Computed values

At the r2SCAN level, the barium phosphide Ba3P4 (Fdd2) shows an electronic permittivity by r2SCAN of 8.53.

At the r2SCAN level, In2GeTe (I-42d) shows an electronic permittivity by r2SCAN of 14.89.

At the r2SCAN level, Y2ZrO5 (Pnma) shows an electronic permittivity by r2SCAN of 3.94.

According to r2SCAN, insoluble anhydrite (calcium sulfate) has an electronic permittivity by r2SCAN of 2.61. Experiment gives CaSO4 (Cmcm) an electronic permittivity of 2.5 (anhydrite, polycrystal, optical frequencies).

According to r2SCAN, K2S5 (P212121) has an electronic permittivity by r2SCAN of 4.21.

At the r2SCAN level, Ga3AlSb4 (P-43m) shows an electronic permittivity by r2SCAN of 13.64.

According to r2SCAN, delafossite-type NdCuO2 has an electronic permittivity by r2SCAN of 4.64.

According to r2SCAN, InGaSeS2 (Cmc21) has an electronic permittivity by r2SCAN of 6.45.